Calculated properties

## MgAgAs-type PtLuSb
r2SCAN results
net magnetization: 0.00 μ_B/atom

## orthorhombic mercury uranium oxide HgUO4 in Cmmm, orthorhombic, (010)-oriented surface
r2SCAN+rVV10 results
ionization energy: 7.50 eV

## tetragonal intermetallic Lu5Pd2Bi in I4/mcm, tetragonal
r2SCAN results
enthalpy of formation: -0.73 eV atom⁻¹

## triclinic UO6S in P-1, triclinic
HSE06 results
calculated smallest direct band-gap energy Eg,dir: 4.45 eV

## Ag2PdCl4 in Cmce
r2SCAN+rVV10 results
enthalpy of formation: -0.68 eV atom⁻¹

## cubic intermetallic SrPt2 in Fd-3m, cubic
r2SCAN results
enthalpy of formation: -0.95 eV atom⁻¹

## GaAs with 25% AlAs, doped with 10^18.65 cm⁻³ Cd and 10^16.5 cm⁻³ Se, grown at 400 °C with anion share 0.39
VASP (PBEsol with hybrid band edges) results
decimal logarithm of the hole number density per cubic centimetre: 17.99
supersaturation in energy terms: 0.584 eV

## Al2O3: α-Al2O3 with 4 N added and 2 O removed, in charge state −2, structure a47340
r2SCAN results
energy relative to the starting structure: -2.59 eV

## tetragonal intermetallic TiCd in P4/nmm, tetragonal
PBE results
enthalpy of formation: -0.06 eV atom⁻¹

## rhombohedral PbMgC2O6 in R32, rhombohedral
r2SCAN results
enthalpy of formation: -1.83 eV atom⁻¹

## GeO2, doped with 10^15 cm⁻³ Ga, grown at 1100 °C with anion share 1 and 10^0 bar of hydrogen, annealed at 1000 °C
HSE (33% exact exchange) with charged-cell correction results
remark: hydrogen from H2 or its compound with the anion, whichever gives it the lower chemical potential
acceptor ionization energy: 0.682 eV

## Ag2WTe4 in I-42m
r2SCAN+rVV10 results
mass per unit volume: 6.92 g/cm³
energy relative to competing phases: 113 meV atom⁻¹
E_coh: 3.51 eV atom⁻¹

## TlAl4As3S2 in P-4m2
r2SCAN+rVV10 results
volume: 22.9 Å³ per atom

## tetragonal intermetallic LaPtCuSn2 in P4/nmm, tetragonal
r2SCAN results
net magnetization: 0.00 μ_B/atom

## tetragonal calcium nickel boride CaNi2B2 in I4/mmm, tetragonal
r2SCAN results
net magnetization: 0.09 μ_B/atom

## ThRhSn in P-62m
r2SCAN results
enthalpy of formation: -0.98 eV atom⁻¹